[r²SCAN ΔSCF on r²SCAN+rVV10 geometries] amorphous SiO2 with 4.1 OH groups/nm², C atom (in C7H6O; bonded to H and 2 C; one of 5 alike) of reacted benzaldehyde (inserted into a surface Si-O bond), 0.69 nm⁻² coverage (remark: its lab check passed, but had no case like this; one small patch, and a learned potential made the glass; the surface is metastable, as it has a lower form; other products may be lower): core-level C 1s binding energy (from the vacuum level of the adsorbate-free surface, calibrated to one measured line) = 290.16 eV